{"formula": "B-O bond cleavage in B(OH)2-OSi(OH)3 (a borosilicate glass cluster model) by F⁻ in aqueous solution", "case": "etchant at 1 mol/L, no additional explicit waters, associative path", "xc": "r2SCAN-D4/SMD//B3LYP-D4", "remark": "this method missed its lab check; with so few waters the barrier may be far off", "free energy of activation ΔG_act (25 °C, max. rise from reactants or any prior minimum) [kJ/mol]": 80.3, "log10 of the Eyring rate constant per bond (s⁻¹) at 25 °C and 1 M etchant": -1.3}
{"formula": "aqueous reaction of OH⁻ and N(CH3)4⁺ with Si(NH2)F2-NHSiH3 (a model cluster for Si3N4) that breaks the Si–N bond", "case": "3 additional explicit water molecules, 1 M preassociated etchant, associative pathway", "xc": "ωB97M-V/SMD//B3LYP-D4", "remark": "this method missed its lab check; ωB97M-V's Si-N barriers are far below those from measured etch rates", "free energy of activation ΔG_act (25 °C, max. rise from reactants or any prior minimum) [kJ/mol]": 61.1, "log10 of the Eyring rate constant per bond (s⁻¹) at 25 °C and 1 M preassociated etchant": 2.1}
{"formula": "aqueous ClO⁻ oxidation of the corner Si(OH)-Si bond on an H-terminated Si10 cage representing Si(111)", "case": "3 additional explicit water molecules, 1 M etchant, single-step oxidation", "xc": "LC-ωPBE-D3(BJ)/SMD//B3LYP-D4", "remark": "this method missed its lab check; only the oxidant's O transfer was searched, and its Cl transfer may be much faster", "free energy of activation ΔG_act (25 °C, max. rise from reactants or any prior minimum) [kJ/mol]": 47.5, "log10 of the Eyring rate constant per bond (s⁻¹) at 25 °C and 1 M etchant": 4.5}
{"formula": "Si–Ge bond scission in aqueous Si(GeH3)3-GeH3, a molecular model of SiGe, by H2O with the aid of NH3", "case": "plus 3 explicit H2O, etchant conc. 1 M, proceeding associatively", "xc": "ωB97M-V/SMD//B3LYP-D4", "remark": "this method missed its lab check; ωB97M-V's barriers for Ge and SiGe are far above those from measured etch rates", "free energy of activation ΔG_act (25 °C, max. rise from reactants or any prior minimum) [kJ/mol]": 90.7, "log10 of the Eyring rate constant per bond (s⁻¹) at 25 °C and 1 M etchant": -3.1, "log10 of the bimolecular Eyring rate constant per bond (L mol⁻¹ s⁻¹, 25 °C, dilute limit)": -3.1}
{"formula": "NH3-promoted hydrolytic Ge-H bond rupture in the GeH2(SiH3)-H cluster of SiGe in water", "case": "1 M etchant, +3 explicit H2O, direct reaction, no adduct formed", "xc": "ωB97M-V/SMD//B3LYP-D4", "remark": "this method missed its lab check; ωB97M-V's barriers for Ge and SiGe are far above those from measured etch rates", "free energy of activation ΔG_act (25 °C, max. rise from reactants or any prior minimum) [kJ/mol]": 146.8, "log10 of the Eyring rate constant per bond (s⁻¹) at 25 °C and 1 M etchant": -12.9, "log10 of the bimolecular Eyring rate constant per bond (L mol⁻¹ s⁻¹, 25 °C, dilute limit)": -12.9}
{"formula": "aqueous Si-O scission with HF2⁻ as the etching species (Si(OH)2F-OSiH3 cluster for SiO2)", "case": "plus 6 explicit H2O, etchant conc. 1 M, proceeding associatively", "xc": "LC-ωPBE-D3(BJ)/SMD//B3LYP-D4", "remark": "this method missed its lab check", "free energy of activation ΔG_act (25 °C, max. rise from reactants or any prior minimum) [kJ/mol]": 38.5, "log10 of the Eyring rate constant per bond (s⁻¹) at 25 °C and 1 M etchant": 6.1}
{"formula": "HO2⁻-mediated oxidation of the Si-C linkage of Si(OSiH3)2(OH)-CH3 (cluster model of low-k OSG) in water", "case": "stepwise oxidative pathway, 1 M etchant, 3 added explicit waters", "xc": "LC-ωPBE-D3(BJ)/SMD//B3LYP-D4", "remark": "this method missed its lab check", "free energy of activation ΔG_act (25 °C, max. rise from reactants or any prior minimum) [kJ/mol]": 159.1, "log10 of the Eyring rate constant per bond (s⁻¹) at 25 °C and 1 M etchant": -15.1}
{"formula": "the aqueous cleavage of the Ga-O bond of Ga(OH)2(H2O)-OSn(OH)3 (a cluster model of an oxide of In, Ga, Zn or Sn, such as IGZO or ITO) by HF", "case": "3 further explicit waters, etchant at 1 mol/L, a path on which the metal first binds the new group", "xc": "PBE0-D3(BJ)/SMD//B3LYP-D4", "remark": "this method missed its lab check; the metal has fewer neighbors than in many solids, so may react far more easily than its film; the metal may hold too few waters; ωB97M-V's barriers on metals are below measured ones; forms with a further bridge, which can be much lower, were left out", "free energy of activation ΔG_act (25 °C, max. rise from reactants or any prior minimum) [kJ/mol]": 29.6, "log10 of the Eyring rate constant per bond (s⁻¹) at 25 °C and 1 M etchant": 7.6}